compound, symmetry, case, method, remark, result
bare NiAl(110), -, "surface Ni atom (bonded to 6 Al and 4 Ni, and to C of the adsorbate; level with the adsorbate-free surface's top heavy atom; Ni-Al 2.50 to 2.55 Å, Ni-Ni 2.81 to 2.91 Å, Ni-adsorbate C 1.75 Å) beside reacted W(CO)6 (split into C5O5W (on Al and Ni) and CO (on Ni)), coverage 1.08 per nm²", RPBE ΔSCF on r2SCAN+rVV10 geometries, "its lab check passed, but had no case like this; other products may be lower", "core-level Ni 2p3/2 binding energy (from the Fermi level, calibrated to one measured line) 853.68 eV; core-level Ni 2p3/2 binding-energy shift (relative to the substrate's own line) 0.80 eV"
LaAlO3 in the hexagonal 4H structure, -, stress-free, DFT-PBEsol, not checked against measurements; the 4H hexagonal cell's phonons weren't tested, energy relative to the perovskite phase 405.3 meV per formula unit
amorphous In-Ga oxide (In:Ga = 1:1), -, "O atom (bonded to 3 Ga at 1.82 to 2.05 Å), defect-free, quenched sample 3", LAK on r2SCAN geometries, such values missed their lab check; a learned potential made the glass, quadrupole coupling C_Q of ¹⁷O 4.26 MHz
dissociative attachment process e + IrCl3(NH2) → Cl + IrCl2(NH2)⁻ in the gas phase, -, -, CCSD(T)//ωB97X-D3(BJ), not checked against measurements, thermochemical threshold energy at 0 K -0.02 eV
"EtCOOH adsorbed on bare CoSi2(111), ending in a Si-Co-Si trilayer", -, "coverage 0.91 per nm², intact", r2SCAN+rVV10, "at best metastable, as a reacted form is lower in r2SCAN+rVV10", net Bader charge on the adsorbate -0.17 e; work function change on adsorption -1.32 eV
additional ruthenium atom in the amorphous Ti42C17N41 matrix, -, "relaxed from the largest voids, mean over sites", DFT-r2SCAN, this method missed its lab check; a learned potential made the glass; single hops understate the barrier to diffusion, barrier of the easiest single hop 1.44 eV; solution energy at the easiest hop's saddle (against bulk Ru) 2.16 eV
dissociation of adsorbed HCO into adsorbed CO and an adsorbed H atom on Si-terminated MnP-type RhSi(011) (axes b < a < c), -, -, rev-vdW-DF2, not checked against measurements, reaction energy (each species adsorbed separately) -0.22 eV
a Ge dangling bond (backed by two Ge and one Si) near the interface of SiO2 on relaxed Si0.25Ge0.75(001), -, "0.5 Å into the Si0.25Ge0.75 from interface 2, total charge +1, reaction: Ge-H + H in a bond of the channel → bare Ge + H2", DFT-r2SCAN, one path at one site in one model; only H's modes are counted; the same calculation in HSE06 missed its lab check, zero-point correction to the forward barrier (with hydrogen) -0.099 eV; zero-point correction to the forward barrier (with deuterium) -0.070 eV; zero-point correction to the reverse barrier (with hydrogen) -0.088 eV; zero-point correction to the reverse barrier (with deuterium) -0.062 eV; zero-point correction to the reaction energy (with hydrogen) -0.011 eV; zero-point correction to the reaction energy (with deuterium) -0.008 eV
a Si dangling bond (backed by three Si) near the interface of SiO2 on Si0.75Ge0.25(001) strained to Si, -, "0.8 Å into the Si0.75Ge0.25 from interface 2, Fermi level at the VBM of Si0.75Ge0.25, against H2 molecules", HISS, one site in one model; not checked against measurements, formation energy from the H-passivated site (charge +1) 1.40 eV; formation energy from the H-passivated site (charge 0) 1.16 eV; formation energy from the H-passivated site (charge -1) 2.16 eV
Si dangling bond (backed by three N) with added H near the interface of SiO2 on Si3N4 (model 2), -, 5.4 Å into the amorphous Si3N4 from interface 1, DFT-HSE06, one site in one model; the defect moves or rebonds away from this site; a lower structure may be missing; not checked against measurements, passivation reaction energy (negative if exothermic) exchanging atoms with H2 molecules (Fermi level at mid-gap of amorphous Si3N4) -0.48 eV
Ta2C, P-3m1, Ru(i), RPBE on r2SCAN geometries, "not checked against measurements; a lower, disordered structure isn't counted", solution energy (against bulk Ru) 6.22 eV
H solute at the CSL-matched Rh(111)‖Ti(0001) interface, -, "one solute atom per 1.00 nm², matched at 16:13 surface cells, rotated by 13.9°, Ti strained by 1.6% and 1.6%", DFT-PBEsol, "not checked against measurements; an idealized interface, with no sites tried inside the Ti", segregation energy from an interstitial site in bulk Rh (negative if bound) (most stable site) -0.88 eV